DFT results

r²SCAN+rVV10 gives the reaction O(surface) + 2 HF(g) → 2 F(surface) + H2O(g) on F-bearing a-HfO2 in a rearranged geometry after 1:2 exchange of O for F at 3.3 O sites/nm² (A = 1.20 nm² per surface cell) (remark: not checked against measurements; a rebuilt layer, which a real surface needn't reach; one patch of a glass that a learned potential made; the slab may be too thin) a ΔE_r averaged over coverage from 0 to this value of -1.69 eV and a mean energy change of the reaction on going from 2.5 nm⁻² to this coverage of -1.70 eV.

rev-vdW-DF2//r²SCAN+rVV10 predicts that the reaction H(g) → H(surface) on H-covered TiN(100) at a coverage of 5.6 H atoms/nm², starting from the clean surface (A = 0.71 nm² per surface cell) (remark: not checked against measurements; a rebuilt layer, which a real surface needn't reach) has a ΔE_r averaged over coverage from 0 to this value of -2.27 eV.

r²SCAN+rVV10 predicts that the reaction OH(surface) + HCl(g) → Cl(surface) + H2O(g) on hydroxyl-covered MgO(111) with a starting bridging OH coverage of 13.1 nm⁻², after ligand exchange of 13.1 OH per nm² for Cl (A = 0.92 nm² per surface cell) (remark: not checked against measurements; a rebuilt layer, which a real surface needn't reach) has a ΔE_r averaged over coverage from 0 to this value of 0.35 eV and a mean energy change of the reaction on going from 9.8 nm⁻² to this coverage of 0.18 eV.

RPBE//r²SCAN+rVV10 predicts that the reaction HF(g) → F(surface) + 1/2 H2(g) on initially bare Mo(110), after adsorbing 14.3 F per nm² (0.84 nm² cell) (remark: r2SCAN+rVV10 missed its lab check) has a ΔE_r averaged over coverage from 0 to this value of -0.83 eV.

rev-vdW-DF2//r²SCAN+rVV10 predicts that the reaction H2O(g) → O(surface) + H2(g) on initially clean W(110) after adsorption of 28.3 O atoms per nm² (A = 0.85 nm² per surface cell) (remark: r2SCAN+rVV10 missed its lab check; a rebuilt layer, which a real surface needn't reach) has a ΔE_r averaged over coverage from 0 to this value of -0.96 eV.

r²SCAN+rVV10 predicts that the reaction OH(surface) + HF(g) → F(surface) + H2O(g) on wurtzite ZnO(0001) hydroxylated with 5.6 bridging OH per nm², after substitution of 5.5 OH per nm² by F (A = 1.08 nm² per surface cell) (remark: not checked against measurements; the polar slab has an unscreened field) has a ΔE_r averaged over coverage from 0 to this value of -0.37 eV and a mean energy change of the reaction on going from 3.7 nm⁻² to this coverage of -0.24 eV.

r²SCAN+rVV10 gives the reaction HBr(g) → Br(surface) + 1/2 H2(g) on initially bare RuAl(110), after adsorbing 8.0 Br per nm² (1.00 nm² cell) (remark: this method missed its lab check; r2SCAN+rVV10's magnetism here may be an artefact) a ΔE_r averaged over coverage from 0 to this value of -1.73 eV.

rev-vdW-DF2//r²SCAN+rVV10 gives the reaction 1/2 N2(g) → N(surface) on initially clean Ru(0001) after adsorption of 1.3 N atoms per nm² (A = 0.76 nm² per surface cell) (remark: r2SCAN+rVV10 missed its lab check) a ΔE_r averaged over coverage from 0 to this value of -1.26 eV.

rev-vdW-DF2//r²SCAN+rVV10 gives the reaction HCl(g) → HCl(surface, split or whole) on amorphous Si3N4 with NH2 and NH (rearranged, 0.9 HCl adsorbed per nm²) (A = 1.16 nm² per surface cell) (remark: not checked against measurements; a rebuilt layer, which a real surface needn't reach; its edge-sharing tetrahedra may be unusually reactive; one patch of a glass that a learned potential made) a ΔE_r averaged over coverage from 0 to this value of -2.11 eV.

r²SCAN+rVV10 predicts that the reaction H2O(g) → O(surface) + H2(g) on Si0.5Ge0.5(100)-(2×1), with one H on each dimer atom, after adsorbing 3.3 O per nm² (1.23 nm² cell) (remark: this method missed its lab check on metals; a rebuilt layer, which a real surface needn't reach; one random arrangement of the alloy) has a ΔE_r averaged over coverage from 0 to this value of -1.37 eV.

HSE06//r²SCAN+rVV10 predicts that the reaction H(surface) + 1/2 I2(g) → I(surface) + 1/2 H2(g) on H-terminated Si(100)-(2×1), one H per dimer atom, after substituting I for 0.8 H per nm² (A = 1.18 nm² per surface cell) (remark: r2SCAN+rVV10 missed its lab check on metals) has a ΔE_r averaged over coverage from 0 to this value of -0.81 eV.

RPBE//r²SCAN+rVV10 gives the reaction OH(surface) + 1/2 F2(g) → F(surface) + 1/2 O2(g) + 1/2 H2(g) on 4H-SiC(0001) with 1 ML of OH atop Si, after OH-to-F exchange at 6.1 sites per nm² (A = 0.98 nm² per surface cell) (remark: r2SCAN+rVV10 missed its lab check on metals; on the hexagonally stacked one of this polytype's two terraces; the starting surface has a lower form) a ΔE_r averaged over coverage from 0 to this value of -0.69 eV.

r²SCAN+rVV10 predicts that the reaction H(g) → H(surface) on H/diamond(100), coverage 19.8 H nm⁻², adsorbed on the clean 2×1 reconstruction with symmetric dimers (A = 1.01 nm² per surface cell) (remark: this method missed its lab check on metals; a rebuilt layer, which a real surface needn't reach; r2SCAN+rVV10's magnetism here may be an artefact) has a ΔE_r averaged over coverage from 0 to this value of -3.92 eV.

rev-vdW-DF2//r²SCAN+rVV10 gives the reaction NH2(surface) + HCl(g) → Cl(surface) + NH3(g) on rearranged form of α-cristobalite SiO2(101) with NH2, after replacing 0.6 NH2 per nm² by Cl (1.63 nm² cell) (remark: not checked against measurements; the surface is metastable, as it has a lower form) a ΔE_r averaged over coverage from 0 to this value of -0.23 eV.

RPBE//r²SCAN+rVV10 gives the reaction OH(surface) + HF(g) → F(surface) + H2O(g) on AlN(10-10), with one OH on each top Al and one H on each top N, after replacing 4.3 OH per nm² by F (A = 0.93 nm² per surface cell) (remark: not checked against measurements; the starting surface has a lower form) a ΔE_r averaged over coverage from 0 to this value of -0.53 eV and a mean energy change of the reaction on going from 2.2 nm⁻² to this coverage of -0.53 eV.

RPBE//r²SCAN+rVV10 predicts that the reaction 1/2 H2(g) → H(surface) on H-covered NiAl(110) at a coverage of 4.3 H atoms/nm², starting from the clean surface (A = 0.92 nm² per surface cell) (remark: r2SCAN+rVV10 missed its lab check) has a ΔE_r averaged over coverage from 0 to this value of -0.17 eV and a mean energy change of the reaction on going from 1.1 nm⁻² to this coverage of -0.17 eV.

r²SCAN+rVV10 predicts that the reaction HF(g) → HF(surface, split or whole) on hydroxylated anatase TiO2(001) with 4.7 singly coordinated OH per nm², after adsorbing 6.2 HF per nm² (A = 1.28 nm² per surface cell) (remark: not checked against measurements; a rebuilt layer, which a real surface needn't reach) has a ΔE_r averaged over coverage from 0 to this value of -1.32 eV and a mean energy change of the reaction on going from 4.7 nm⁻² to this coverage of -1.33 eV.

rev-vdW-DF2//r²SCAN+rVV10 gives the reaction 1/2 Cl2(g) → Cl(surface) on initially clean Ag(111) after adsorption of 6.9 Cl atoms per nm² (A = 0.86 nm² per surface cell) (remark: r2SCAN+rVV10 missed its lab check) a ΔE_r averaged over coverage from 0 to this value of -1.50 eV and a mean energy change of the reaction on going from 4.6 nm⁻² to this coverage of -1.15 eV.

RPBE//r²SCAN+rVV10 gives the reaction HF(g) → HF(surface, split or whole) on hydroxylated α-Al2O3(0001) with 15.3 bridge-bonded OH per nm², after HF adsorption of 1.5 per nm² (A = 1.37 nm² per surface cell) (remark: not checked against measurements; a rebuilt layer, which a real surface needn't reach) a ΔE_r averaged over coverage from 0 to this value of -1.06 eV and a mean energy change of the reaction on going from 0.7 nm⁻² to this coverage of -1.06 eV.

r²SCAN+rVV10 predicts that the reaction H2S(g) → S(surface) + H2(g) on initially clean Ni(111) after adsorption of 9.6 S atoms per nm² (A = 0.62 nm² per surface cell) (remark: this method missed its lab check; a rebuilt layer, which a real surface needn't reach; its electronic state is in doubt) has a ΔE_r averaged over coverage from 0 to this value of -1.47 eV.

rev-vdW-DF2//r²SCAN+rVV10 gives the reaction 1/2 F2(g) → F(surface) on F-covered InP(110) at a coverage of 8.2 F atoms/nm², starting from the clean surface (A = 1.47 nm² per surface cell) (remark: r2SCAN+rVV10 missed its lab check on metals; a rebuilt layer, which a real surface needn't reach) a ΔE_r averaged over coverage from 0 to this value of -3.31 eV and a mean energy change of the reaction on going from 5.4 nm⁻² to this coverage of -3.37 eV.

HSE06//r²SCAN+rVV10 gives the reaction OH(surface) + 1/2 F2(g) → F(surface) + 1/2 O2(g) + 1/2 H2(g) on hydroxylated β-Ga2O3(010), with 5.8 terminal OH and 5.8 bridging OH per nm², after replacing 5.8 OH per nm² by F (1.37 nm² cell) (remark: not checked against measurements) a ΔE_r averaged over coverage from 0 to this value of -0.61 eV.

HSE06//r²SCAN+rVV10 gives the reaction H2O(g) → O(surface) + H2(g) on initially bare Ge(100), with buckled dimers (p(2×2)), after adsorbing 6.3 O per nm² (1.28 nm² cell) (remark: r2SCAN+rVV10 missed its lab check on metals; a rebuilt layer, which a real surface needn't reach) a ΔE_r averaged over coverage from 0 to this value of 0.02 eV.

r²SCAN+rVV10 predicts that the reaction HF(g) → HF(surface, split or whole) on HF/Y2O3(111) (bixbyite phase, coverage 6.2 nm⁻², clean starting surface) (A = 1.94 nm² per surface cell) (remark: not checked against measurements; a rebuilt layer, which a real surface needn't reach) has a ΔE_r averaged over coverage from 0 to this value of -2.41 eV and a mean energy change of the reaction on going from 4.6 nm⁻² to this coverage of -1.89 eV.